Computed values

Q: What does GGA-PBEsol give for Zr₄ZnCdN (#2) (on the lattice of Zr4ZnCdO)?
A: The average DOS within approximately ±0.4 eV of the Fermi level is 0.776 states/eV per atom.

Q: What does r2SCAN meta-GGA give for CrPt₄Ni₃ (#139) (-3.6% uniaxial strain along [001], other dimensions held)?
A: The calculated band-gap energy is 0.0 eV.

Task: estimate the GGA-PBEsol result for Ni₂CuIn₄ (#166).
Answer: average DOS within approximately ±0.2 eV of the Fermi level 0.526 states/eV per atom, shear modulus (VRH average) 24.41 GPa, aggregate Young's modulus Y (VRH) 67.17 GPa, C11 117.5 GPa, C12 77.60 GPa and C13 78.74 GPa

Q: What does SevenNet-l3i5+D3(BJ) (machine-learned potential) give for NaBiSn₂O₆ (#123)?
A: The E_form is -1.5 eV per atom.

Q: What does r2SCAN+rVV10 give for CrSn₄C₅ (#156)?
A: The E_form is 0.7 eV per atom.

Q: What does DFT-LDA give for BaAgCuSe₂ (#67)?
A: The calculated minimum vertical band gap is 1.284 eV.

Task: estimate the r2SCAN+rVV10 result for TaCo₂Al₅ (#139) (at 3 GPa).
Answer: average DOS within approximately ±0.2 eV of the Fermi level 0.149 states/eV per atom

Task: estimate the HSE06+D3 result for C₁₈H₄Cl₄N₄S₄ (#2) (at 1.5 GPa).
Answer: maximum distance from Cl to its first-shell neighbors 1.704 Å and relative volume change -9.579 %